Computed values

With DFT (r2SCAN), we obtain for Ni substituting for Rh (site 1 of 2) in Rh2CoAl4 (P4/mmm) (1 in 8) a D(E) averaged from about 0.4 eV below to about 0.4 eV above EF of 0.344 states/eV per atom, a spin polarisation in the vicinity of the Fermi level of 32.67 %, a net magnetic moment of the simulation cell (spin only) of 3.25 μ_B and a maximum atom-resolved spin moment of 1.038 μ_B.